| Crystal | Symmetry | System | Functional | Remark | Atomic volume [Å3/atom] |
|---|---|---|---|---|---|
| AlPt₂ | I4/mmm | - | PBEsol | - | 14.4 |
| Co₂Ge₂LaZr | P3̄m1 | - | MACE-MPA-0 (machine-learned potential) | - | 18.6 |
| Mo2Cu3Ni3 | P-6m2 | - | r2SCAN | - | 12.1 |
| MoWN2 | P-6m2 | 1 + 1 superlattice | LDA | - | 9.8 |
| MgCdAt4 | P2221 | 2 + 2 superlattice | r2SCAN | - | 46.2 |
| CeO₄Sn | R3̄m | 1/1 SL | rev-vdW-DF2 | - | 12.8 |
| AuC₂Rb | P4₂/mmc | - | HSE06 | - | 28.1 |
| LuY | P6̄m2 | 1/1 SL | r2SCAN+SOC | - | 31.2 |
| BaSrC4 | Cm | 1 + 1 superlattice | rMS-RPBEl | - | 22.2 |
| CaCu₂Ge₂LaSi₂ | Cm | 2/2 SL | PBEsol | - | 18.4 |
| CHf₂In | R3̄m | - | PBEsol | - | 17.2 |
| Co₂HfMn₂Zn | Imm2 | 1/1 SL | PBEsol | not the ground state | 12.5 |
| Cd₃Mg₃SSeTe₄ | Cm | 2/2 SL | HSE06 | - | 31.2 |
| TiCo2CuGa2 | Amm2 | - | PET-OMat-S (machine-learned potential) | - | 12.9 |
| CoGeNb | Pnma | - | r2SCAN | - | 13.9 |
| AlCo₂GaMn₂Pt₂ | Pmn2₁ | 2/2 SL | PBEsol | - | 12.9 |